tantalum niobium carbide (TaNbC2) in R-3m, No. 166 | vdW-DF-cx | density of states N(E) averaged over approximately EF ± 0.2 eV: 0.345 states/eV per atom | average vF: 7.467 10⁵ m/s
titanium monosilicide (TiSi) in Cmmm, No. 65, (100) surface, 12.7-Å-thick slab | PBEsol (remark: doubtful) | density of states N(E) averaged over approximately EF ± 0.2 eV: 0.592 states/eV per atom
titanium hafnium niobium carbide (TiHf2NbC4) in C2/m, No. 12, (010) surface, 7.9-Å-thick slab | r2SCAN | density of states N(E) averaged over approximately EF ± 0.2 eV: 0.283 states/eV per atom
Ti-Ta-Al compound TiTaAl4 in Amm2, No. 38, (010) surface, 7.8-Å-thick slab | PBEsol | density of states N(E) averaged over approximately EF ± 0.2 eV: 0.507 states/eV per atom
(100)-oriented CaBe2Ge2-type Ir2LaSi2 surface, 8.4-Å-thick slab | LDA | density of states N(E) averaged over approximately EF ± 0.2 eV: 0.528 states/eV per atom
(100)-oriented MnP-type nickel monosilicide surface, 7.7-Å-thick slab | PBE (remark: doubtful) | density of states N(E) averaged over approximately EF ± 0.2 eV: 0.569 states/eV per atom
zirconium aluminum nitride (Zr2AlN) in P6_3/mmc, No. 194 | r2SCAN | density of states N(E) averaged over approximately EF ± 0.2 eV: 0.365 states/eV per atom
nickel monohydride (NiH) in Fm-3m, No. 225 | PBE (remark: doubtful) | density of states N(E) averaged over approximately EF ± 0.2 eV: 0.405 states/eV per atom
L10 FeNi in P4/mmm, (110) surface, 7.0 Å film | PBE | density of states N(E) averaged over approximately EF ± 0.2 eV: 1.058 states/eV per atom | spin polarisation near the Fermi level: -67.47 % | maximum site-projected spin moment: 2.953 μ_B
hafnium titanium nitride (HfTiN2) in P4/mmm, No. 123, (110) surface, 8.8-Å-thick slab | PBE | density of states N(E) averaged over approximately EF ± 0.2 eV: 0.506 states/eV per atom
alpha-Zr in P63/mmc, (0001) surface, 10.2 Å film | LDA | density of states N(E) averaged over approximately EF ± 0.2 eV: 1.551 states/eV per atom
TaP in P-6m2, (11-20) surface, 11.5 Å film | LDA | density of states N(E) averaged over approximately EF ± 0.2 eV: 0.450 states/eV per atom
hcp copper in P6_3/mmc, No. 194 | MS2 | density of states N(E) averaged over approximately EF ± 0.2 eV: 0.327 states/eV per atom | average vF: 9.551 10⁵ m/s
hafnium nitride (Hf4N3) in R3m, No. 160, (11-20) surface, 6.4-Å-thick slab | PBE | density of states N(E) averaged over approximately EF ± 0.2 eV: 0.611 states/eV per atom
rutile molybdenum(IV) oxide | LDA (VWN) | density of states N(E) averaged over approximately EF ± 0.2 eV: 0.328 states/eV per atom
vanadium niobium tantalum carbide (V2NbTa2C5) in Immm, No. 71, (010) surface, 6.6-Å-thick slab | rev-vdW-DF2 | density of states N(E) averaged over approximately EF ± 0.2 eV: 0.474 states/eV per atom
(110)-oriented B2 RhMg surface, 8.7-Å-thick slab | PBEsol | density of states N(E) averaged over approximately EF ± 0.2 eV: 0.913 states/eV per atom
zirconium titanium nitride (ZrTi4N5) in I4/m, No. 87, (001) surface, 6.5-Å-thick slab | PBEsol | density of states N(E) averaged over approximately EF ± 0.2 eV: 0.441 states/eV per atom
FeB-type HfSi in Pnma, (100) surface, 3.4 Å film | rev-vdW-DF2 | density of states N(E) averaged over approximately EF ± 0.2 eV: 0.873 states/eV per atom
PdNiGe2, (100) film, about 9 Å thick (on the ordered crystal's own axes) | PBEsol | density of states N(E) averaged over approximately EF ± 0.2 eV: 0.490 states/eV per atom
InSb, (100) film, about 14 Å thick, with Bi for the outermost Sb | WC | density of states N(E) averaged over approximately EF ± 0.2 eV: 0.448 states/eV per atom
Cd2NF in R-3m, No. 166 | PBEsol+D3(BJ) | density of states N(E) averaged over approximately EF ± 0.2 eV: 0.158 states/eV per atom | average vF: 2.334 10⁵ m/s
Mn2PtNi in Pmmm, (110) surface, 6.2 Å film | LDA (remark: doubtful) | density of states N(E) averaged over approximately EF ± 0.2 eV: 1.588 states/eV per atom
(111)-oriented fcc palladium surface, 9.0-Å-thick slab | PBE | density of states N(E) averaged over approximately EF ± 0.2 eV: 2.341 states/eV per atom
tantalum(IV) telluride (TaTe2) in P6_3/mmc, No. 194, freestanding sheet, 1L | optB88-vdW | density of states N(E) averaged over approximately EF ± 0.2 eV: 0.692 states/eV per atom
NiCu in P4/nmm, (110) surface, 5.3 Å film | PBEsol | density of states N(E) averaged over approximately EF ± 0.2 eV: 1.297 states/eV per atom | spin polarisation near the Fermi level: -66.82 % | maximum site-projected spin moment: 0.564 μ_B
ScVSi4 in F222, (110) surface, 8.3 Å film | PBE | density of states N(E) averaged over approximately EF ± 0.2 eV: 0.640 states/eV per atom
VSSe in P6_3mc, No. 186, freestanding sheet, 2-layer stack | LDA | density of states N(E) averaged over approximately EF ± 0.2 eV: 0.772 states/eV per atom | spin polarisation near the Fermi level: -10.04 % | maximum site-projected spin moment: 0.598 μ_B
titanium palladium silicide (TiPdSi2) in P2_1/m, No. 11, (001) surface, 13.7-Å-thick slab | PBE | density of states N(E) averaged over approximately EF ± 0.2 eV: 0.559 states/eV per atom
Mg5Pb in P-62m | PBEsol (remark: doubtful) | density of states N(E) averaged over approximately EF ± 0.2 eV: 0.451 states/eV per atom
Pt-Ni-Cu compound Pt2Ni3Cu, thin (001)-oriented layer, ~12 Å thick ({101} of the parent tetragonal lattice), outermost Ni replaced by Co | LDA | density of states N(E) averaged over approximately EF ± 0.2 eV: 1.333 states/eV per atom | spin polarisation near the Fermi level: -49.56 % | maximum site-projected spin moment: 1.789 μ_B
tungsten chromium silicide (WCrSi4) in Cmmm, No. 65, (100) surface, 4.4-Å-thick slab | PBE (remark: doubtful) | density of states N(E) averaged over approximately EF ± 0.2 eV: 0.670 states/eV per atom